Calculated properties

We ran OFR2 on In₄B₂N₅As (space group P3m1) and found that its density of states within about 0.4 eV of the Fermi level is 0.180 states/eV per atom.